- EuOsO₄ (P1̄): r2SCAN meta-GGA mean atoms-in-molecules (AIM) charge on Eu 2.06 e, mean atoms-in-molecules (AIM) charge on Os 2.42 e, mean atoms-in-molecules (AIM) charge on O -1.12 e
- GaSbO₄ (Cmmm): r2SCAN meta-GGA mean atoms-in-molecules (AIM) charge on Ga 2.07 e, mean atoms-in-molecules (AIM) charge on Sb 3.10 e, mean atoms-in-molecules (AIM) charge on O -1.29 e
- ScTaFeCo (F4̄3m): r2SCAN meta-GGA mean atoms-in-molecules (AIM) charge on Sc 1.47 e, mean atoms-in-molecules (AIM) charge on Ta 0.69 e, mean atoms-in-molecules (AIM) charge on Fe -1.07 e, mean atoms-in-molecules (AIM) charge on Co -1.09 e
- SrGa2Al (Pnma): r2SCAN meta-GGA mean atoms-in-molecules (AIM) charge on Sr 1.36 e, mean atoms-in-molecules (AIM) charge on Ga -1.15 e, mean atoms-in-molecules (AIM) charge on Al 0.94 e
- Mg₃NbPd₁₂ (P4/mmm): r2SCAN meta-GGA mean atoms-in-molecules (AIM) charge on Mg 1.61 e, mean atoms-in-molecules (AIM) charge on Nb 1.55 e, mean atoms-in-molecules (AIM) charge on Pd -0.53 e
- La₂Ag₃Zn (Pmm2): r2SCAN meta-GGA mean atoms-in-molecules (AIM) charge on La 1.44 e, mean atoms-in-molecules (AIM) charge on Ag -0.80 e, mean atoms-in-molecules (AIM) charge on Zn -0.48 e
- RhCuGe2 (Pmc21): r2SCAN meta-GGA mean atoms-in-molecules (AIM) charge on Rh -0.46 e, mean atoms-in-molecules (AIM) charge on Cu 0.01 e, mean atoms-in-molecules (AIM) charge on Ge 0.22 e
- MnSe2 (R-3m): r²SCAN+rVV10 mean atoms-in-molecules (AIM) charge on Mn 1.15 e, mean atoms-in-molecules (AIM) charge on Se -0.58 e
- KTlIn₂Br₄ (P2/m): r²SCAN+rVV10 mean atoms-in-molecules (AIM) charge on K 0.84 e, mean atoms-in-molecules (AIM) charge on Tl 0.66 e, mean atoms-in-molecules (AIM) charge on In 0.72 e, mean atoms-in-molecules (AIM) charge on Br -0.73 e
- C₁₇H₁₅ClO₂S (P1̄): r²SCAN+rVV10 mean atoms-in-molecules (AIM) charge on C 0.03 e, mean atoms-in-molecules (AIM) charge on H 0.05 e, mean atoms-in-molecules (AIM) charge on O -1.24 e, mean atoms-in-molecules (AIM) charge on S 1.41 e, mean atoms-in-molecules (AIM) charge on Cl -0.25 e
- Au₅GeBi₂ (Cm): r2SCAN meta-GGA mean atoms-in-molecules (AIM) charge on Au -0.36 e, mean atoms-in-molecules (AIM) charge on Ge 0.55 e, mean atoms-in-molecules (AIM) charge on Bi 0.62 e
- C10H12ClNO3S (P-1): r²SCAN+rVV10 mean atoms-in-molecules (AIM) charge on C 0.14 e, mean atoms-in-molecules (AIM) charge on H 0.09 e, mean atoms-in-molecules (AIM) charge on O -1.33 e, mean atoms-in-molecules (AIM) charge on N -1.46 e, mean atoms-in-molecules (AIM) charge on S 3.18 e, mean atoms-in-molecules (AIM) charge on Cl -0.22 e
- AcTcPO (P4/nmm): r2SCAN meta-GGA mean atoms-in-molecules (AIM) charge on Ac 2.13 e, mean atoms-in-molecules (AIM) charge on Tc 0.19 e, mean atoms-in-molecules (AIM) charge on P -0.88 e, mean atoms-in-molecules (AIM) charge on O -1.44 e
- Li3Ce3HfS8 (R-3m): r2SCAN meta-GGA mean atoms-in-molecules (AIM) charge on Li 0.91 e, mean atoms-in-molecules (AIM) charge on Ce 1.87 e, mean atoms-in-molecules (AIM) charge on Hf 2.28 e, mean atoms-in-molecules (AIM) charge on S -1.33 e
- V₂MnAl (Immm): r2SCAN meta-GGA mean atoms-in-molecules (AIM) charge on V 0.33 e, mean atoms-in-molecules (AIM) charge on Mn -0.91 e, mean atoms-in-molecules (AIM) charge on Al 0.25 e
- TaMoO₅ (C2/c): r²SCAN+U mean atoms-in-molecules (AIM) charge on Ta 3.06 e, mean atoms-in-molecules (AIM) charge on Mo 2.74 e, mean atoms-in-molecules (AIM) charge on O -1.16 e